## Ca2 Nb1 O6 Sc1 (space group Pmm2, no. 25)
PBEsol results
calculated minimum direct band gap: 2.567 eV

## Co4 Pd1 (space group Cmcm, no. 63)
PBE results
V/N: 12 Å3/atom

## ε-Ag3Sn
PBE results
average DOS within approximately ±0.2 eV of the Fermi level: 0.273 states/eV per atom

## In1 N2 Sc1 (space group P3m1, no. 156), -3% equibiaxial strain in (0001)
revPBE+D3(BJ)-ATM results
V/N: 14 Å3/atom

## tausonite (strontium titanium oxide)
B3LYP results
calculated minimum direct band gap: 4.036 eV
measured: smallest direct gap = 3.74 eV (photoelectrolysis quantum efficiency)

## MnC2O6 (space group P21/c), +1.2% biaxial strain in the (001) plane
r²SCAN+D3(BJ) results
magnetic moment per atom: 0.3 Bohr magnetons per atom

## InGa2AlO6 (space group R3), R3 order with 46% unlike pairs
PBEsol results
a-axis length: 5.089 Å
c-axis lattice parameter: 13.48 Å
mass density: 6.218 g/cm^3
nearest-neighbor distance averaged over all atoms: 1.935 Å

## Na4 S1 Se1 (space group P4/mmm, no. 123), +2% equibiaxial strain in (001)
r²SCAN+D3(BJ) results
remark: without LO-TO splitting
highest phonon wavenumber at q = 0 (without LO–TO splitting): 247 cm⁻¹